Within HSE06 on r2SCAN geometries, an O atom (bonded to 1 In, 1 Ga and 1 Zn; 2.82 Å from the defect) at an O vacancy (charge 0; the missing O was bonded to 2 In and 1 Ga; nearest metals Ga at 1.5 Å, In at 1.7 Å, In at 2.5 Å, Ga at 2.8 Å and Zn at 3.1 Å) in amorphous In-Ga-Zn oxide (In:Ga:Zn = 2:3:1) (remark: such values missed their lab check; a learned potential made the glass) is found to have a ¹⁷O quadrupole coupling constant (C_Q) of 6.05 MHz.

Within DFT (r2SCAN), Be substituting for Al neighboring O substituting for N in AlN (charge 0, Cs symmetry, local vibrational mode: the only one, in a phonon gap) is found to have a mode kinetic energy fraction on the defect O of 0.43, a fractional contribution to the kinetic energy of the mode from one aluminum atom located 1.86 Å from the defect oxygen of 0.08, a fractional contribution to the mode's kinetic energy from the larger contributor of 2 aluminum atoms 1.85 Å from the defect's oxygen of 0.06, a fractional contribution to the mode kinetic energy from a N atom in the neighbourhood of the defect of 0.06, a fraction of the mode's kinetic energy on an Al atom 1.85 Å from the defect's O (smaller fraction of 2 such atoms) of 0.04 and an angle between the c axis and the displacement of the defect O atom of 22 deg.